r2SCAN run on Ag5(PO4)Te in P4/nmm finished: pressure derivative of the band gap = -13.8 meV/GPa, theoretical ∂E_g/∂(ln V) = 0.92 eV, theoretical slope of the minimum direct gap vs. ln(V/V_0) = -0.39 eV, modulus of hydrostatic compression = 66.7 GPa
r2SCAN run on SnGe2O4 in P42/mbc finished: pressure derivative of the band gap = 26.4 meV/GPa, theoretical ∂E_g/∂(ln V) = -1.92 eV, theoretical slope of the minimum direct gap vs. ln(V/V_0) = -2.40 eV, modulus of hydrostatic compression = 72.5 GPa
r2SCAN+rVV10 run on Ca3SnTe4 in Cmmm finished: pressure derivative of the band gap = -94.3 meV/GPa, theoretical ∂E_g/∂(ln V) = 4.02 eV, theoretical slope of the minimum direct gap vs. ln(V/V_0) = 0.02 eV, modulus of hydrostatic compression = 42.6 GPa
r2SCAN+rVV10 run on triclinic C14H18Cl2N2O2 in P-1 finished: pressure derivative of the band gap = -69.4 meV/GPa, theoretical ∂E_g/∂(ln V) = 0.99 eV, theoretical slope of the minimum direct gap vs. ln(V/V_0) = 1.13 eV, modulus of hydrostatic compression = 14.3 GPa